DFT results

a-HfO2 with a surface OH coverage of 6.7 per nm², HfCl4 adsorbed on a full inhibitor layer of p-toluidine (bound by toluidine + OH* → C7H8N* + H2O; 4.2 per nm²), slab cell with a surface area of 1.19 nm² | optB88-vdW//r²SCAN+rVV10 (remark: not checked against measurements; one patch of a glass that a learned potential made) | molecular adsorption energy (negative if bound): -0.53 eV
bare Mo(110), reaction C12H28NSi* → CH2* + C11H26NSi* at a full inhibitor layer of (dimethylamino)dimethyl(octyl)silane (bound by SiMe2(nOct)(NMe2) → SiC12H28N* + ½ H2; 2.6 per nm²), 1.54 nm² cell | rev-vdW-DF2//r²SCAN+rVV10 (remark: r2SCAN+rVV10 missed its lab check on layers' densities and losses; an unconfirmed saddle) | activation barrier: 0.82 eV
wurtzite CoO(0001) with 5.7 bridging OH per nm² (a model of cobalt's native oxide), reaction HfCp2Me2 → Hf(C5H5)2Me* + Me* (HfCp2Me2 = bis(cyclopentadienyl)dimethylhafnium), 1.40 nm² cell, gas at 10 Pa | transition-state theory on r²SCAN+rVV10 (remark: this method missed its lab check on sticking probabilities; a lower path may exist; the product can fall back, so it assumes a further step that takes 1 s) | log10 of the net rate per site in s⁻¹ at 150 °C, ignoring competing reactions: 0.7 | log10 of the net rate per site in s⁻¹ at 250 °C, ignoring competing reactions: -0.3 | log10 of the net rate per site in s⁻¹ at 350 °C, ignoring competing reactions: -2.3 | log10 of the net rate per site in s⁻¹ at 450 °C, ignoring competing reactions: -4.0
pristine W(110), reaction WF6 → WF5* + F* at a full inhibitor layer of acetic acid (bound by AcOH → C2H3O2* + ½ H2; 7.4 per nm²), cell footprint 1.48 nm², gas pressure set to 10 Pa | transition-state theory on r²SCAN+rVV10 (remark: not checked against measurements; from a constrained structure, not a true saddle; the adsorbed precursor is ionized, so this holds only at about one per cell; the inhibitors move aside, over an unknown barrier; the top may be a constrained point on the way into the layer; with estimated vibrations) | Arrhenius activation energy for reaction from the adsorbed state (400 °C): 2.77 eV | log10 of the frequency factor for reaction of the adsorbed molecule in s⁻¹ at 400 °C: 11.4 | log10 of the rate constant from the adsorbed state in s⁻¹ at 400 °C: -9.4 | lg(rf / s⁻¹) per site, reverse reaction excluded, T = 400 °C: -14.5
a-Al2O3 with a surface OH coverage of 7.2 per nm², MoCl5 adsorbed on a full inhibitor layer of phenylphosphonic acid (bound by PhPO3H2 + OH* → PC6H6O3* + H2O; 3.6 per nm²), slab cell with a surface area of 1.11 nm² | r²SCAN+rVV10 (remark: one patch of a glass that a learned potential made; the slab has a lower form) | closest Cl···H contact, Cl of the molecule to H of an inhibitor: 2.74 angstrom | Δz of the precursor's Mo from the undisturbed layer's top heavy atom, positive above it: 1.2 angstrom | adsorbate net charge from Bader analysis: -0.07 e
a-SiO2 with a surface OH coverage of 4.1 per nm², (1,3-cyclohexadiene)(methylcyclopentadienyl)iridium adsorbed, slab cell with a surface area of 1.45 nm² | r²SCAN+rVV10 (remark: not checked against measurements; one patch of a glass that a learned potential made; the slab has a lower form) | molecular adsorption energy (negative if bound): -1.14 eV
bare TiN(100) surface, reaction Cu(dmap)2 → Cu(dmap)* + dmap* (Cu(dmap)2 = bis(1-dimethylamino-2-propoxo)copper) at a full inhibitor layer of aniline (bound by aniline → C6H6N* + ½ H2; 4.5 per nm²), slab cell with a surface area of 1.78 nm² | rev-vdW-DF2//r²SCAN+rVV10 (remark: not checked against measurements; a surface atom is drawn up, over an unknown barrier; from a constrained structure, not a true saddle) | apparent activation energy relative to the separated reactants: 4.22 eV | ΔETS, inhibited minus uninhibited surface, each at its best site: 7.56 eV
distorted bare cubic TaN(100) surface, reaction [C2H3O2]* + MoO2Cl2 → Cl* + [C2H3O2]MoO2Cl* at a full inhibitor layer of acetic acid (bound by AcOH → C2H3O2* + ½ H2; 5.2 per nm²), slab cell with a surface area of 1.54 nm² | r²SCAN+rVV10 (remark: an unconfirmed saddle; the ideal slab's distortion is peculiar to this cell) | Mo–O distance between the reacting atoms in the transition state: 2.62 angstrom | Cl–Ta distance between the reacting atoms in the transition state: 2.66 angstrom | Mo–Cl distance between the reacting atoms in the transition state: 2.36 angstrom | O–Ta distance between the reacting atoms in the transition state: 2.38 angstrom
pristine Ru(0001), reaction HfCl4 → HfCl3* + Cl* at a full inhibitor layer of acetone (bound by acetone → C3H5O* + ½ H2; 4.4 per nm²), less one molecule per cell,, cell footprint 1.57 nm², gas pressure set to 10 Pa | transition-state theory on r²SCAN+rVV10 (remark: not checked against measurements; from a constrained structure, not a true saddle; the inhibitors move aside, over an unknown barrier; the product can fall back, so it assumes a further step that takes 1 s; with estimated vibrations) | log10 of the net rate per site in s⁻¹ at 150 °C, ignoring competing reactions: 4.2 | log10 of the net rate per site in s⁻¹ at 250 °C, ignoring competing reactions: 4.0 | log10 of the net rate per site in s⁻¹ at 350 °C, ignoring competing reactions: 1.7
hydroxylated hexagonal La2O3(0001), with 10.0 OH per nm², reaction O-H* + Ru(EtCp)2 → O-Ru(EtCp)* + EtCpH (Ru(EtCp)2 = bis(ethylcyclopentadienyl)ruthenium) at a full inhibitor layer of butanethiol (bound by BuSH + OH* → C4H9S* + H2O; 5.8 per nm²), 1.20 nm² cell, gas at 10 Pa | transition-state theory on HSE06-D3(BJ)//r²SCAN+rVV10 (remark: not checked against measurements; crowded by its periodic images; from a constrained structure, not a true saddle; the final products' energy is unknown; the slab has a lower form; the surface has many forms, and lower ones may exist; with estimated vibrations) | log10 of the net rate per site in s⁻¹ at 150 °C, ignoring competing reactions: -145.7 | log10 of the net rate per site in s⁻¹ at 250 °C, ignoring competing reactions: -118.2 | log10 of the net rate per site in s⁻¹ at 350 °C, ignoring competing reactions: -99.5
disordered RuO2 layer on Ru(0001), with 3.8 OH per nm² (a model of ruthenium's native oxide), tetrakis(dimethylamido)hafnium adsorbed on a full inhibitor layer of bis(dimethylamino)dimethylsilane (bound by SiMe2(NMe2)2 + H* → SiC4H12N* + C2H7N; 1.9 per nm²), 1.57 nm² cell | rev-vdW-DF2//r²SCAN+rVV10 (remark: not checked against measurements; a surface atom is drawn up, over an unknown barrier; includes a rearrangement of the surface; its electronic state is in doubt; one patch of a glass that a learned potential made) | molecular adsorption energy (negative if bound): -0.70 eV
(2×1)-reconstructed Si(100) with each dimer capped by one OH and one H (OH groups all on the same side of the row), reaction Ru(dmbd)(CO)3 → Ru(dmbd)(CO)2* + CO (Ru(dmbd)(CO)3 = tricarbonyl(2,3-dimethylbutadiene)ruthenium), slab cell with a surface area of 1.18 nm² | HSE06-D3(BJ)//r²SCAN+rVV10 (remark: not checked against measurements) | reaction energy from the separated reactants to the adsorbed products: 0.69 eV | ΔE_rxn (separated reactants → separated products): 0.80 eV | ΔE_des (gaseous product): 0.12 eV
pristine Cu(111), reaction [C4H7O2]* + Ru(EtCp)2 → EtCp* + [C4H7O2]Ru(EtCp)* (Ru(EtCp)2 = bis(ethylcyclopentadienyl)ruthenium) at a full inhibitor layer of butanoic acid (bound by nPrCOOH → C4H7O2* + ½ H2; 6.1 per nm²), less one molecule per cell,, cell footprint 1.48 nm², gas pressure set to 10 Pa | transition-state theory on r²SCAN+rVV10 (remark: not checked against measurements; a surface atom is drawn up, over an unknown barrier; from a constrained structure, not a true saddle; the final products' energy is unknown; with estimated vibrations) | log10 of the net rate per site in s⁻¹ at 150 °C, ignoring competing reactions: -64.0 | log10 of the net rate per site in s⁻¹ at 250 °C, ignoring competing reactions: -51.9 | log10 of the net rate per site in s⁻¹ at 350 °C, ignoring competing reactions: -43.6
OH-terminated a-MoO3 (4.1 OH/nm²) as a model for molybdenum native oxide, H2 adsorbed on a full inhibitor layer of butylphosphonic acid (bound by BuPO3H2 + OH* → PC4H10O3* + H2O; 3.4 per nm²), slab cell with a surface area of 1.46 nm² | r²SCAN+rVV10 (remark: one patch of a glass that a learned potential made; the reference surface relaxed to a lower form) | supercell dipole moment change due to adsorption, positive when the positive end points to the vacuum: -0.01 e Å | zero-point energy correction to the adsorption energy: 0.05 eV | harmonic entropy change of adsorption, ΔS_ads(250 °C, 1 bar): -71 J/(mol K)
amorphous Si3N4 film surface with NH2 and NH site densities of 4.3 and 4.3 nm⁻², respectively, reaction N-H* + HfCl4 → N-HfCl3* + HCl at a full inhibitor layer of pinacolborane (bound by HBpin + H* → BC6H12O2* + H2; 1.7 per nm²), slab cell with a surface area of 1.16 nm² | ωB97M-V//r²SCAN+rVV10 (remark: not checked against measurements; an unconfirmed saddle; its edge-sharing tetrahedra may be unusually reactive; one patch of a glass that a learned potential made; the slab has a lower form) | apparent activation energy relative to the separated reactants: -0.45 eV | activation barrier relative to the adsorbed state: 1.49 eV | ΔETS, inhibited minus uninhibited surface, each at its best site: 0.88 eV